We ran optPBE-vdW on NbAl (P213) (on the lattice of NbSn) and found that its average DOS within approximately ±0.2 eV of the Fermi level is 1.080 states/eV per atom.

When PdAuSn2 (#164) is calculated with AM05, the average DOS within approximately ±0.2 eV of the Fermi level is 0.357 states/eV per atom.

We ran LDA on IrNiCu (#156) (in the CoNiCu lattice) and found that its average DOS within approximately ±0.2 eV of the Fermi level is 1.275 states/eV per atom, its mean Fermi speed is 2.677 10⁵ m/s and its largest local magnetic moment (spin contribution) is 0.000 Bohr magnetons.

We ran MVS on NbW (#227) (-3% [001] uniaxial strain, lateral dimensions fixed) and found that its average DOS within approximately ±0.2 eV of the Fermi level is 0.626 states/eV per atom and its mean Fermi speed is 7.308 10⁵ m/s.

We ran HSE06 on IrCoGeSi (#31) and found that its average DOS within approximately ±0.2 eV of the Fermi level is 0.129 states/eV per atom.

When Mo2SiGe3 (#5) is calculated with r2SCAN, the average DOS within approximately ±0.2 eV of the Fermi level is 0.181 states/eV per atom, the direction-averaged Drude plasma frequency is 1.546 eV and the ρ_0λ averaged over transport directions is 71.92 10⁻¹⁶ Ω m².

We ran AM05 on B2 ruthenium monosilicide and found that its average DOS within approximately ±0.2 eV of the Fermi level is 0.111 states/eV per atom.

When orthorhombic ruthenium diboride (biaxially strained by +1% in the (010) plane, cell otherwise fixed) is calculated with HSE12, the average DOS within approximately ±0.2 eV of the Fermi level is 0.106 states/eV per atom.

When Au2In2PdSb (#160) is calculated with PBEsol, the average DOS within approximately ±0.2 eV of the Fermi level is 0.422 states/eV per atom.

When HfIr2Ga (#139) ((001)-plane biaxial strain: -2.4%) is calculated with r²SCAN+D3(BJ), the average DOS within approximately ±0.2 eV of the Fermi level is 0.261 states/eV per atom, the mean Fermi speed is 8.575 10⁵ m/s, the energy relative to the unstrained structure is 19.36 meV/atom and the average in-plane normal stress (+ tensile, − compressive) is -8.333 GPa.

When Rh3Ir (#221) (+3% [001] uniaxial strain, lateral dimensions fixed) is calculated with GAM, the average DOS within approximately ±0.2 eV of the Fermi level is 1.568 states/eV per atom, the mean Fermi speed is 4.196 10⁵ m/s, the energy relative to the unstrained structure is 13.28 meV/atom and the tension-positive uniaxial stress is 10.83 GPa.

We ran MN12-SX on Mo2Ga2C (#194) and found that its average DOS within approximately ±0.2 eV of the Fermi level is 0.271 states/eV per atom.